With HSE06, we obtain for lead at the germanium position in Ge4SeS3 (space group P-1, No. 2) (ordered-alloy cell, site 2i, S coordination number 3, mean interatomic distance to these S atoms 2.44 Å) a stable dopant charge state q (the only one) of 0.00 e.